compound, symmetry, system, theory, remark, result
the gas-phase dissociative ionization e⁻ + W(CO)5(N2) → W(CO)4(N2)⁺ + CO + 2 e⁻, -, -, B2GP-PLYP-D3(BJ)//ωB97X-D3(BJ), not checked against measurements, 0 K thermochemical limit for the reaction 10.22 eV
5-coordinated surface site of GaF3 (01-12), -, "ligand transfer F* + AlCl(CH3)2 → Cl* + AlF(CH3)2, which hands Cl to a top Ga atom (originally bonded to 5 F), surface area of 2.01 nm² per cell", HSE06-D3(BJ)//r²SCAN+rVV10, r2SCAN+rVV10 missed its lab check on barriers; no saddle was found; the ligand ends on another atom, intrinsic activation energy (relative to the adsorbed reactant) 1.75 eV
the reaction Ru(cymene)(chd)* → Ru(cyclo[CH2CHCHCHCHCH])(cymene)* + H* on Ru(0001) precovered with 5.0 H per nm², -, "1.59 nm² cell, chd: 1,3-cyclohexadiene, cymene: p-cymene", RPBE//rev-vdW-DF2, the search may have missed a lower arrangement of the layer; any barrier to entering the layer is left out, transition-state energy referenced to the vapor-phase reactant 1.30 eV
monoclinic hafnium(IV) oxide, P21/c, "pair made of hafnium-site yttrium and an interstitial hydrogen atom (Y_Hf–H_i), charge 0, C1 symmetry, local vibrational mode: the highest of 2, mainly a stretch of O-H", r2SCAN meta-GGA, -, fractional contribution of the defect's hydrogen atom to the kinetic energy of the mode 0.94; squared amplitude of the normalised mass-weighted eigenvector on one O atom at a distance of 0.98 Å from the defect H 0.06
Si(OEt)4 adsorbed on bare TiN(100), -, "coverage 0.86 × 10¹⁴ cm⁻², molecular state", rev-vdW-DF2, the same calculation in r2SCAN+rVV10 missed its lab check, "electronic adsorption energy ΔE_ads, exothermic negative -1.76 eV"
"β-Si3N4(0001), bare", -, "reaction Hf(NMe2)4 → Hf(NMe2)3* + NMe2* (dissociative adsorption), A = 1.50 nm² per surface cell", RPBE//r²SCAN+rVV10, r2SCAN+rVV10 missed its lab check on barriers; a higher saddle may lie on the way; other bonds change too; the saddle may be that of another motion, activation energy of the reverse reaction 0.28 eV
V_O with added N near the a-Al2O3/a-InGa3Zn2O8 interface, -, "depth in a-InGa3Zn2O8 = 4.9 Å, relative to interface 1", HISS, one site in one model; includes a wider rearrangement of the stack; the same calculation in HSE06 missed its lab check, (+3/+2) charge transition level above the a-InGa3Zn2O8 VBM 1.74 eV; (+2/+1) charge transition level above the a-InGa3Zn2O8 VBM 2.62 eV
wurtzite aluminium nitride, P63mc, "nitrogen-site sulfur (SN), each chemical potential set to the energy per atom of the pure element", rev-vdW-DF2 with HSE06 band edges, not converged with the cell's size; not checked against measurements, formation energy with the Fermi level at midgap 2.44 eV; ground-state defect charge for EF − EV = Eg/2 1 e
fluorine substituting for oxygen in amorphous indium zinc oxide with In:Zn = 5:1, -, "at an O site originally bonded to Zn at 2.04 Å, In at 2.27 Å, In at 2.32 Å, In at 2.43 Å, In at 2.53 Å, Fermi level at the conduction band minimum, against ½F2 and ½O2", HSE06 hybrid DFT, a learned potential made the glass; not checked against measurements; one site in one model, energy required to form the defect in charge state +1 -1.77 eV; energy required to form the defect in charge state -1 0.57 eV
the gas-phase dissociative ionization e⁻ + ZnH(OMe) → Zn(OMe)⁺ + H + 2 e⁻, -, -, PBE0-D3(BJ)//ωB97X-D3(BJ), not checked against measurements, 0 K thermochemical limit for the reaction 11.72 eV
diamond cubic elemental silicon, Fd-3m, "germanium–vacancy pair (GeSi–VSi), S = 3/2 center, net charge -1, symmetry ~C3v", PBEsol on HSE06 geometries, such values missed their lab check; the ground state is unsure; not corrected for spin contamination; values under 150 MHz may be the supercell's, DSS 66 MHz; spin-spin ZFS parameter abs(ESS) 0.00 MHz
a-InGaZnO (In:Ga:Zn = 1:3:6), -, "O atom (neighbours Ga at 1.82 Å (which has 4 O), Ga at 1.87 Å (4 O), Zn at 2.01 Å (4 O); 2.41 Å from the defect) at interstitial H (charge -1; as H on metal; nearest metals Ga at 1.7 Å, Zn at 1.8 Å, Ga at 2.2 Å, Ga at 2.6 Å and In at 3.5 Å)", r2SCAN meta-GGA, such values missed their lab check; a learned potential made the glass; usually not the lowest form at this charge, ¹⁷O quadrupolar coupling constant C_Q 5.16 MHz; η (EFG) 0.17
"silanol-terminated SiO2(101) in the α-cristobalite structure, αOH = 4.9 OH/nm² (single silanols only)", -, "reaction O-BCl2* + H2O + H2O → O-BCl(OH)* + HCl + H2O (co-reactant's ligand exchange; following O-H* + BCl3 → O-BCl2* + HCl; the grafted B is bonded to one O of the surface), A = 1.63 nm² per surface cell", transition-state theory on r²SCAN+rVV10, this method missed its lab check on barriers; the products lie above the transition state, "base-10 logarithm of the rate constant (s⁻¹) at 100 °C, with the adsorbed state as the initial state 9.6; base-10 logarithm of the rate constant (s⁻¹) at 200 °C, with the adsorbed state as the initial state 10.3; base-10 logarithm of the rate constant (s⁻¹) at 300 °C, with the adsorbed state as the initial state 10.8; base-10 logarithm of the rate constant (s⁻¹) at 400 °C, with the adsorbed state as the initial state 11.1"
gaseous BaMe, -, name: methylbarium, ωB97M-V//ωB97X-D3(BJ), -, energy of the relaxed cation relative to the cation at the neutral geometry -0.04 eV; anion relaxation energy (E_relaxed − E_neutral geometry) -0.01 eV
corundum (aluminum(III) oxide), -, "aluminum-site calcium (CaAl), total magnetic moment 3 μB for q = +2 and 2 μB for q = +1", r2SCAN meta-GGA, the spin is unsure; one charge would lose its carrier to a band, ΔQ (+2/+1) 1.14 amu^½ Å; largest shift in atomic position between the relaxed +2 and +1 charge states 0.10 Å
a free-standing (001) film of 6 cation layers cut from tetragonal (P42/nmc) ZrO2, -, "indexed on a 3.6 × 3.6 × 5.2 Å cell, with 2 × (O replaced by 2 F) on each face per 26 Å² cell", r²SCAN+rVV10, not checked against measurements; it may have no barrier to the lower form; only metastable, "γ_surf (mean of both faces, relative to the crystal and free HF and H2O at 0 K) -0.88 J/m²; energy above the monoclinic bulk (space group P21/c), with HF and H2O referenced to the free molecules at 0 K -174.6 meV per cation; ΔE_rxn per O exchanged for 2 F (clean-slab reference, HF consumed, H2O formed, negative if favored) -2.036 eV; excess energy over the most stable geometry identified for the same slab 107 meV per cation; magnitude of the vacuum-level step across the film 0.03 eV; Δ(E_vac − E_VBM) relative to the bare film (bulk VBM, mean of the two faces) 0.59 eV"